* an O vacancy with added S near the interface of amorphous Al2O3 on amorphous InGaZn4O7, 0.2 Å into the amorphous Al2O3 from interface 1: TASK (remark: one site in one model; a metastable level in HSE06; includes a wider rearrangement of the stack; the same calculation in HSE06 missed its lab check) transition level above valence band of amorphous InGaZn4O7 (+4/+3) 1.11 eV
* V_O + N near the interface of a-HfO2 on a-InGaZn4O7, 2.7 Å into the amorphous InGaZn4O7 from interface 1: TASK (remark: one site in one model; the glass itself may hold the carrier; includes a wider rearrangement of the stack; the same calculation in HSE06 missed its lab check) transition level above valence band of amorphous InGaZn4O7 (+2/0) 0.78 eV